We ran r²SCAN on Ti3Co2Ir [P4/mmm] and found that its Ir quadrupolar coupling constant CQ (absolute value) is 237 MHz and its Ir NQR frequency ν_NQR (highest line) is 118 MHz.
When zinc-blende CuI (on the r2SCAN+rVV10 structure) is calculated with G0W0 and the Wannier-Mott model, for the lowest exciton, which may be dark or indirect (remark: with the binding by the Wannier–Mott model), the calculated optical bandgap (Eg^opt) is 2.92 eV. As measured, it has a band gap of 3.0 eV.